HISS run on Sc8Ru2Al in Cm, #8 finished: N(E) within ~0.4 eV of EF = 0.489 states/eV per atom
GGA-PBEsol run on Ga5AlP3As3 in P3m1, #156, Hg-on-Ga substitution (site 1 of 5), on 1 of 15 sublattice sites finished: calculated largest spacing between adjacent energy levels near the Fermi level = 0.417 eV, calculated energy of the lowest unoccupied state relative to the highest occupied state = 0.000 eV
r²SCAN run on ordered ScPt2Si0.5Ge0.5 in Amm2, #38 finished: isotropic aggregate VS = 2.388 km/s, Debye temperature from elastic constants = 314.7 K
WC run on Au8CuGe2 in C2/m, #12, neutral N at an interstitial site, calculated in a cell of 33 atoms finished: N(E) within ~0.4 eV of EF = 0.304 states/eV per atom
PET-MAD-S 1.6 (machine-learned potential) run on ordered Hf0.5Zr0.5NbN2 in P3m1, #156 finished: bulk elastic modulus = 241 GPa
GGA-PBEsol run on GeTe, Br-on-Te substitution (2-fold site) in a sheet, on 1 of 16 sublattice sites (remark: doubtful) finished: vacuum work function = 4.24 eV
r²SCAN run on CrRu3 in Imm2, #44, (100) surface, 6.7 Å thick film (remark: doubtful: the cells may be in different spin or electronic states, so their differences needn't come from the stated change) finished: vertical distance between the film's topmost and bottommost nuclei = 5.643 Å, shortest interatomic distance d_min = 2.522 Å
HSE run on MgZn4Se4Te in Imm2, (010) surface, 6.1 Å film finished: surface energy = 0.39 J m-2